HSE06 with spin–orbit coupling gives α-GeSe [Pnma] a σ_a/τ (undoped, 600 K) of 4.9e-05 ×10¹⁸ per Ω m s, a b-axis electrical conductivity per relaxation time σ/τ of the undoped material at 600 K of 1.4e-05 ×10¹⁸ per Ω m s and an intrinsic electrical conductivity in the c direction divided by the relaxation time at 600 K of 2e-05 ×10¹⁸ per Ω m s. HSE06 with spin–orbit coupling gives rhombohedral Bi3AsTe6 [R3m] an intrinsic electrical conductivity in the c direction divided by the relaxation time at 300 K of 0.16 ×10¹⁸ per Ω m s, an intrinsic electrical conductivity in the c direction divided by the relaxation time at 600 K of 0.66 ×10¹⁸ per Ω m s and an intrinsic electrical conductivity in the c direction divided by the relaxation time at 900 K of 1.4 ×10¹⁸ per Ω m s. r²SCAN with spin–orbit coupling gives orthorhombic BaSn2S5 [Pccn] a relaxation-time-normalized electrical conductivity of the undoped crystal at 900 K of 2.8e-05 ×10¹⁸ per Ω m s. r²SCAN with spin–orbit coupling gives monoclinic rubidium tetrachloroaurate [C2/c] (remark: The holes are so heavy that they may hop rather than move in bands, which the calculation assumes) an intrinsic conductivity per unit relaxation time (σ/τ) along the best-conducting principal axis at T = 900 K of 4.2e-05 ×10¹⁸ per Ω m s, an undoped conductivity-to-relaxation-time ratio in the second most conductive principal direction at 900 K of 2.3e-05 ×10¹⁸ per Ω m s and an undoped electrical conductivity normalised by relaxation time τ (third principal axis, 900 K) of 7.6e-06 ×10¹⁸ per Ω m s. HSE06 with spin–orbit coupling predicts that tetragonal Ir2ZnB2 [I4/mmm] has a σ_a/τ (undoped, 300 K) of 140 ×10¹⁸ per Ω m s, a σ_a/τ (undoped, 600 K) of 160 ×10¹⁸ per Ω m s, a σ_a/τ (undoped, 900 K) of 180 ×10¹⁸ per Ω m s, an intrinsic electrical conductivity in the c direction divided by the relaxation time at 300 K of 12 ×10¹⁸ per Ω m s, an intrinsic electrical conductivity in the c direction divided by the relaxation time at 600 K of 13 ×10¹⁸ per Ω m s and an intrinsic electrical conductivity in the c direction divided by the relaxation time at 900 K of 15 ×10¹⁸ per Ω m s. HSE06 with spin–orbit coupling gives cubic Ba2BiInO6 [Fm-3m] a relaxation-time-normalized electrical conductivity of the undoped crystal at 600 K of 0.0020 ×10¹⁸ per Ω m s and a relaxation-time-normalized electrical conductivity of the undoped crystal at 900 K of 0.066 ×10¹⁸ per Ω m s. HSE06 with spin–orbit coupling gives half-Heusler TaCoSn [F-43m] a relaxation-time-normalized electrical conductivity of the undoped crystal at 900 K of 0.0029 ×10¹⁸ per Ω m s. HSE06 with spin–orbit coupling predicts that hexagonal Sr3SbN [P6_3/mmc] has a σ_a/τ (undoped, 900 K) of 0.00041 ×10¹⁸ per Ω m s and an intrinsic electrical conductivity in the c direction divided by the relaxation time at 900 K of 0.0011 ×10¹⁸ per Ω m s. HSE06 with spin–orbit coupling gives orthorhombic barium disilicide a σ_a/τ (undoped, 600 K) of 3.5e-05 ×10¹⁸ per Ω m s, a b-axis electrical conductivity per relaxation time σ/τ of the undoped material at 600 K of 2.8e-05 ×10¹⁸ per Ω m s, a b-axis electrical conductivity per relaxation time σ/τ of the undoped material at 900 K of 0.0033 ×10¹⁸ per Ω m s and an intrinsic electrical conductivity in the c direction divided by the relaxation time at 600 K of 2.7e-05 ×10¹⁸ per Ω m s. HSE06 with spin–orbit coupling predicts that Ca4N2S [Cmcm] has a relaxation-time-normalized electrical conductivity of the undoped crystal at 900 K of 4.7e-05 ×10¹⁸ per Ω m s. HSE06 with spin–orbit coupling gives CuAu-type copper indium diselenide a σ_a/τ (undoped, 600 K) of 0.0077 ×10¹⁸ per Ω m s, a σ_a/τ (undoped, 900 K) of 0.11 ×10¹⁸ per Ω m s, an intrinsic electrical conductivity in the c direction divided by the relaxation time at 600 K of 0.0081 ×10¹⁸ per Ω m s and an intrinsic electrical conductivity in the c direction divided by the relaxation time at 900 K of 0.12 ×10¹⁸ per Ω m s. r²SCAN with spin–orbit coupling predicts that Ag2SiSe3 [P21/c] (remark: The undoped crystal's own electrons and holes change the coefficient by 10 μV/K or more up to 10¹⁸ per cm³ at 900 K, and the second set's often at heavier doping and lower temperature too. Those values hang on the gap, and on giving electrons and holes the same relaxation time. r2SCAN usually makes a gap too narrow. HSE06 gives these bands a gap of 1.68 eV) has an intrinsic conductivity per unit relaxation time (σ/τ) along the best-conducting principal axis at T = 600 K of 0.00013 ×10¹⁸ per Ω m s, an undoped conductivity-to-relaxation-time ratio in the second most conductive principal direction at 600 K of 0.00011 ×10¹⁸ per Ω m s and an undoped electrical conductivity normalised by relaxation time τ (third principal axis, 600 K) of 0.00011 ×10¹⁸ per Ω m s. HSE06 with spin–orbit coupling gives tetragonal SrLa4ON4 [I4/m] a σ_a/τ (undoped, 600 K) of 2.9e-05 ×10¹⁸ per Ω m s, a σ_a/τ (undoped, 900 K) of 0.0040 ×10¹⁸ per Ω m s, an intrinsic electrical conductivity in the c direction divided by the relaxation time at 600 K of 7e-05 ×10¹⁸ per Ω m s and an intrinsic electrical conductivity in the c direction divided by the relaxation time at 900 K of 0.0087 ×10¹⁸ per Ω m s. r²SCAN with spin–orbit coupling predicts that tetragonal CaAg2V4O12 [P4/nbm] (remark: The holes are so heavy that they may hop rather than move in bands, which the calculation assumes) has a relaxation-time-normalized electrical conductivity of the undoped crystal at 900 K of 2.4e-05 ×10¹⁸ per Ω m s. r²SCAN with spin–orbit coupling predicts that hexagonal AgCuAl2O4 [P-6m2] (remark: The undoped crystal's own electrons and holes change the coefficient by 10 μV/K or more up to 10¹⁸ per cm³ at 900 K, and the second set's often at heavier doping and lower temperature too. Those values hang on the gap, and on giving electrons and holes the same relaxation time. r2SCAN usually makes a gap too narrow. HSE06 gives these bands a gap of 2.34 eV) has a σ_a/τ (undoped, 600 K) of 6.5e-05 ×10¹⁸ per Ω m s and an intrinsic electrical conductivity in the c direction divided by the relaxation time at 600 K of 0.00011 ×10¹⁸ per Ω m s. r²SCAN with spin–orbit coupling gives tetragonal HgAu2F8 [P4/mcc] a relaxation-time-normalized electrical conductivity of the undoped crystal at 900 K of 5.3e-05 ×10¹⁸ per Ω m s. r²SCAN with spin–orbit coupling gives hexagonal molybdenum disulfide [P6_3/mmc] a relaxation-time-normalized electrical conductivity of the undoped crystal at 600 K of 2.8e-05 ×10¹⁸ per Ω m s. HSE06 with spin–orbit coupling gives monoclinic Ba3Ta2S8 [P2/m] a relaxation-time-normalized electrical conductivity of the undoped crystal at 600 K of 6.9e-06 ×10¹⁸ per Ω m s. HSE06 with spin–orbit coupling predicts that cubic Sc3PbB [Pm-3m] has a relaxation-time-normalized electrical conductivity of the undoped crystal at 300 K of 26 ×10¹⁸ per Ω m s, a relaxation-time-normalized electrical conductivity of the undoped crystal at 600 K of 32 ×10¹⁸ per Ω m s and a relaxation-time-normalized electrical conductivity of the undoped crystal at 900 K of 39 ×10¹⁸ per Ω m s. HSE06 with spin–orbit coupling predicts that tetragonal Ba3BN3 [P4/mmm] has a σ_a/τ (undoped, 600 K) of 2.3e-05 ×10¹⁸ per Ω m s and an intrinsic electrical conductivity in the c direction divided by the relaxation time at 600 K of 3.8e-06 ×10¹⁸ per Ω m s. r²SCAN with spin–orbit coupling predicts that Bi4Te3Se3 [R3m] (remark: The undoped crystal's own electrons and holes change the coefficient by 10 μV/K or more up to 10¹⁹ per cm³ at 300 K, up to 10²⁰ at 600 K and up to 10²⁰ at 900 K, and the second set's often at heavier doping and lower temperature too. Those values hang on the gap, and on giving electrons and holes the same relaxation time. r2SCAN usually makes a gap too narrow. HSE06 gives these bands a gap of 0.17 eV) has an intrinsic electrical conductivity in the c direction divided by the relaxation time at 300 K of 0.044 ×10¹⁸ per Ω m s, an intrinsic electrical conductivity in the c direction divided by the relaxation time at 600 K of 0.34 ×10¹⁸ per Ω m s and an intrinsic electrical conductivity in the c direction divided by the relaxation time at 900 K of 0.77 ×10¹⁸ per Ω m s. r²SCAN with spin–orbit coupling gives rhombohedral SnSb2Te4 [R-3m] (remark: The undoped crystal's own electrons and holes change the coefficient by 10 μV/K or more up to 10¹⁸ per cm³ at 300 K, up to 10¹⁹ at 600 K and up to 10²⁰ at 900 K, and the second set's often at heavier doping and lower temperature too. Those values hang on the gap, and on giving electrons and holes the same relaxation time. r2SCAN usually makes a gap too narrow. HSE06 gives these bands a gap of 0.12 eV) a relaxation-time-normalized electrical conductivity of the undoped crystal at 300 K of 0.25 ×10¹⁸ per Ω m s, a relaxation-time-normalized electrical conductivity of the undoped crystal at 600 K of 1.6 ×10¹⁸ per Ω m s and a relaxation-time-normalized electrical conductivity of the undoped crystal at 900 K of 4.8 ×10¹⁸ per Ω m s. r²SCAN with spin–orbit coupling gives K4ZnAs2 [R-3m] (remark: The undoped crystal's own electrons and holes change the coefficient by 10 μV/K or more up to 10¹⁸ per cm³ at 900 K, and the second set's often at heavier doping and lower temperature too. Those values hang on the gap, and on giving electrons and holes the same relaxation time. r2SCAN usually makes a gap too narrow. HSE06 gives these bands a gap of 1.41 eV) a relaxation-time-normalized electrical conductivity of the undoped crystal at 600 K of 0.00018 ×10¹⁸ per Ω m s. HSE06 with spin–orbit coupling predicts that Nb4AlC3 MAX phase has an intrinsic electrical conductivity in the c direction divided by the relaxation time at 300 K of 93 ×10¹⁸ per Ω m s, an intrinsic electrical conductivity in the c direction divided by the relaxation time at 600 K of 95 ×10¹⁸ per Ω m s and an intrinsic electrical conductivity in the c direction divided by the relaxation time at 900 K of 97 ×10¹⁸ per Ω m s. HSE06 with spin–orbit coupling gives tetragonal Ba8Bi4OF2 [I4/mmm] an intrinsic electrical conductivity in the c direction divided by the relaxation time at 300 K of 4.8e-05 ×10¹⁸ per Ω m s. HSE06 with spin–orbit coupling predicts that AgMnO4 [P21/c] has an intrinsic conductivity per unit relaxation time (σ/τ) along the best-conducting principal axis at T = 600 K of 2.5e-05 ×10¹⁸ per Ω m s, an undoped conductivity-to-relaxation-time ratio in the second most conductive principal direction at 600 K of 1.1e-05 ×10¹⁸ per Ω m s and an undoped electrical conductivity normalised by relaxation time τ (third principal axis, 600 K) of 3.4e-06 ×10¹⁸ per Ω m s. r²SCAN with spin–orbit coupling gives orthorhombic CaYCuTe2Se [Cmcm] (remark: The undoped crystal's own electrons and holes change the coefficient by 10 μV/K or more up to 10¹⁹ per cm³ at 900 K, and the second set's often at heavier doping and lower temperature too. Those values hang on the gap, and on giving electrons and holes the same relaxation time. r2SCAN usually makes a gap too narrow. HSE06 gives these bands a gap of 1.01 eV) a relaxation-time-normalized electrical conductivity of the undoped crystal at 300 K of 2e-06 ×10¹⁸ per Ω m s. HSE06 with spin–orbit coupling gives MgHg4S5 [I-4m2] a σ_a/τ (undoped, 600 K) of 0.00058 ×10¹⁸ per Ω m s, a σ_a/τ (undoped, 900 K) of 0.022 ×10¹⁸ per Ω m s, an intrinsic electrical conductivity in the c direction divided by the relaxation time at 600 K of 0.00044 ×10¹⁸ per Ω m s and an intrinsic electrical conductivity in the c direction divided by the relaxation time at 900 K of 0.016 ×10¹⁸ per Ω m s. r²SCAN with spin–orbit coupling predicts that Lu2MoO6 [C2/c] has an intrinsic conductivity per unit relaxation time (σ/τ) along the best-conducting principal axis at T = 900 K of 0.00011 ×10¹⁸ per Ω m s. HSE06 with spin–orbit coupling predicts that trigonal SrMg5Sb4 [P-3m1] has a relaxation-time-normalized electrical conductivity of the undoped crystal at 600 K of 0.0075 ×10¹⁸ per Ω m s. r²SCAN with spin–orbit coupling gives orthorhombic silicon diphosphide [Pbam] a relaxation-time-normalized electrical conductivity of the undoped crystal at 600 K of 1.5e-05 ×10¹⁸ per Ω m s. r²SCAN with spin–orbit coupling gives WMo2Te6 [P3m1] (remark: The undoped crystal's own electrons and holes change the coefficient by 10 μV/K or more up to 10¹⁸ per cm³ at 600 K and up to 10¹⁹ at 900 K, and the second set's often at heavier doping and lower temperature too. Those values hang on the gap, and on giving electrons and holes the same relaxation time. r2SCAN usually makes a gap too narrow. HSE06 gives these bands a gap of 0.87 eV) a relaxation-time-normalized electrical conductivity of the undoped crystal at 300 K of 5.7e-06 ×10¹⁸ per Ω m s.